First-principles data

Within Boltzmann equation in r2SCAN+U, with V's mass set to 24.3, Mg5VO6 (space group No. 12) (temperature: 300, mass of: V, mass: 24.3) is found to have a mean relative phonon linewidth at room temperature (BTE, r2SCAN+U, one element's mass changed) of 0.62 %, a proportion of heat-carrying phonon scattering caused by 4-phonon interactions at room temperature (Peierls-Boltzmann equation, r2SCAN with a Hubbard U correction, one element assigned a different mass) of 8.7 % and a κ-weighted median phonon MFP at room temperature with mass substitution on one element (Boltzmann transport, r2SCAN with Hubbard U) of 48.8 nm. Within Boltzmann equation in r2SCAN+U, with Ba's mass set to 87.6, double perovskite Ba2NiMoO6 (temperature: 300, mass of: Ba, mass: 87.6) is found to have a mean relative phonon linewidth at room temperature (BTE, r2SCAN+U, one element's mass changed) of 1.40 %, a κ_C/(κ_P + κ_C) at room temperature (phonon BTE, r2SCAN+U, mass substitution on one element) of 4.00 %, a proportion of heat-carrying phonon scattering caused by 4-phonon interactions at room temperature (Peierls-Boltzmann equation, r2SCAN with a Hubbard U correction, one element assigned a different mass) of 8.0 % and a κ-weighted median phonon MFP at room temperature with mass substitution on one element (Boltzmann transport, r2SCAN with Hubbard U) of 29.1 nm. Within Boltzmann equation in r2SCAN+U, with Tb's mass set to 45, double perovskite Tb2NiMnO6 (temperature: 300, grain: 50, mass of: Tb, mass: 45.0) is found to have a mean relative phonon linewidth at room temperature (BTE, r2SCAN+U, one element's mass changed) of 1.30 %, a κ_C/(κ_P + κ_C) at room temperature (phonon BTE, r2SCAN+U, mass substitution on one element) of 6.00 %, a proportion of heat-carrying phonon scattering caused by 4-phonon interactions at room temperature (Peierls-Boltzmann equation, r2SCAN with a Hubbard U correction, one element assigned a different mass) of 5.0 % and a κ-weighted median phonon MFP at room temperature with mass substitution on one element (Boltzmann transport, r2SCAN with Hubbard U) of 32.3 nm. Within Boltzmann equation in r2SCAN+U, with Fe's mass set to 24.3, Mg2FeO4 (space group No. 65) (temperature: 300, mass of: Fe, mass: 24.3) is found to have a mean relative phonon linewidth at room temperature (BTE, r2SCAN+U, one element's mass changed) of 0.92 %, a κ_C/(κ_P + κ_C) at room temperature (phonon BTE, r2SCAN+U, mass substitution on one element) of 1.31 %, a proportion of heat-carrying phonon scattering caused by 4-phonon interactions at room temperature (Peierls-Boltzmann equation, r2SCAN with a Hubbard U correction, one element assigned a different mass) of 4.1 % and a κ-weighted median phonon MFP at room temperature with mass substitution on one element (Boltzmann transport, r2SCAN with Hubbard U) of 22.0 nm. RaCuCdF7 (space group No. 14) (temperature: 300, mass of: Ra, mass: 137.3) was studied in Boltzmann equation in r2SCAN+U, with Ra's mass set to 137.3, where its mean relative phonon linewidth at room temperature (BTE, r2SCAN+U, one element's mass changed) equals 5.29 %, its κ_C/(κ_P + κ_C) at room temperature (phonon BTE, r2SCAN+U, mass substitution on one element) equals 43.40 %, its proportion of heat-carrying phonon scattering caused by 4-phonon interactions at room temperature (Peierls-Boltzmann equation, r2SCAN with a Hubbard U correction, one element assigned a different mass) equals 18.7 % and its κ-weighted median phonon MFP at room temperature with mass substitution on one element (Boltzmann transport, r2SCAN with Hubbard U) equals 9.2 nm. Within Boltzmann equation in r2SCAN+U, with Ag's mass set to 27, Ag2CrO2 (space group P-3m1) (temperature: 300, mass of: Ag, mass: 27.0) is found to have a mean relative phonon linewidth at room temperature (BTE, r2SCAN+U, one element's mass changed) of 2.27 %, a κ_C/(κ_P + κ_C) at room temperature (phonon BTE, r2SCAN+U, mass substitution on one element) of 1.52 %, a proportion of heat-carrying phonon scattering caused by 4-phonon interactions at room temperature (Peierls-Boltzmann equation, r2SCAN with a Hubbard U correction, one element assigned a different mass) of 17.9 % and a κ-weighted median phonon MFP at room temperature with mass substitution on one element (Boltzmann transport, r2SCAN with Hubbard U) of 29.9 nm. GdCu6O8Cl (space group No. 225) (temperature: 300, mass of: Cl, mass: 1.0) was studied in Boltzmann equation in r2SCAN+U, with Cl's mass set to 1, where its mean relative phonon linewidth at room temperature (BTE, r2SCAN+U, one element's mass changed) equals 1.99 %, its proportion of heat-carrying phonon scattering caused by 4-phonon interactions at room temperature (Peierls-Boltzmann equation, r2SCAN with a Hubbard U correction, one element assigned a different mass) equals 7.4 % and its κ-weighted median phonon MFP at room temperature with mass substitution on one element (Boltzmann transport, r2SCAN with Hubbard U) equals 50.4 nm. Mg4VO5 (space group No. 12) (temperature: 300, mass of: V, mass: 24.3) was studied in Boltzmann equation in r2SCAN+U, with V's mass set to 24.3, where its mean relative phonon linewidth at room temperature (BTE, r2SCAN+U, one element's mass changed) equals 0.61 %, its κ_C/(κ_P + κ_C) at room temperature (phonon BTE, r2SCAN+U, mass substitution on one element) equals 2.13 %, its proportion of heat-carrying phonon scattering caused by 4-phonon interactions at room temperature (Peierls-Boltzmann equation, r2SCAN with a Hubbard U correction, one element assigned a different mass) equals 8.7 % and its κ-weighted median phonon MFP at room temperature with mass substitution on one element (Boltzmann transport, r2SCAN with Hubbard U) equals 39.1 nm. Within Boltzmann equation in r2SCAN+U, with Mg's mass set to 58.7, Cu2MgSiO5 (space group No. 12) (temperature: 300, mass of: Mg, mass: 58.7) is found to have a mean relative phonon linewidth at room temperature (BTE, r2SCAN+U, one element's mass changed) of 2.50 %, a κ_C/(κ_P + κ_C) at room temperature (phonon BTE, r2SCAN+U, mass substitution on one element) of 6.35 %, a proportion of heat-carrying phonon scattering caused by 4-phonon interactions at room temperature (Peierls-Boltzmann equation, r2SCAN with a Hubbard U correction, one element assigned a different mass) of 9.5 % and a κ-weighted median phonon MFP at room temperature with mass substitution on one element (Boltzmann transport, r2SCAN with Hubbard U) of 71.4 nm. Within Boltzmann equation in r2SCAN+U, with Nb's mass set to 180.9, MgNb4VO12 (space group No. 1) (temperature: 300, mass of: Nb, mass: 180.9) is found to have a mean relative phonon linewidth at room temperature (BTE, r2SCAN+U, one element's mass changed) of 2.03 %, a κ_C/(κ_P + κ_C) at room temperature (phonon BTE, r2SCAN+U, mass substitution on one element) of 6.26 %, a proportion of heat-carrying phonon scattering caused by 4-phonon interactions at room temperature (Peierls-Boltzmann equation, r2SCAN with a Hubbard U correction, one element assigned a different mass) of 5.3 % and a κ-weighted median phonon MFP at room temperature with mass substitution on one element (Boltzmann transport, r2SCAN with Hubbard U) of 45.3 nm. Within Boltzmann equation in r2SCAN+U, with Mo's mass set to 27, AlMoO3 (space group P21/m) (temperature: 300, mass of: Mo, mass: 27.0) is found to have a mean relative phonon linewidth at room temperature (BTE, r2SCAN+U, one element's mass changed) of 0.71 %, a κ_C/(κ_P + κ_C) at room temperature (phonon BTE, r2SCAN+U, mass substitution on one element) of 0.87 %, a proportion of heat-carrying phonon scattering caused by 4-phonon interactions at room temperature (Peierls-Boltzmann equation, r2SCAN with a Hubbard U correction, one element assigned a different mass) of 4.0 % and a κ-weighted median phonon MFP at room temperature with mass substitution on one element (Boltzmann transport, r2SCAN with Hubbard U) of 87.5 nm. Within Boltzmann equation in r2SCAN+U, with Cr's mass set to 27, Al3CrO6 (space group No. 146) (temperature: 300, mass of: Cr, mass: 27.0) is found to have a mean relative phonon linewidth at room temperature (BTE, r2SCAN+U, one element's mass changed) of 0.66 %, a κ_C/(κ_P + κ_C) at room temperature (phonon BTE, r2SCAN+U, mass substitution on one element) of 1.31 %, a proportion of heat-carrying phonon scattering caused by 4-phonon interactions at room temperature (Peierls-Boltzmann equation, r2SCAN with a Hubbard U correction, one element assigned a different mass) of 2.7 % and a κ-weighted median phonon MFP at room temperature with mass substitution on one element (Boltzmann transport, r2SCAN with Hubbard U) of 61.0 nm.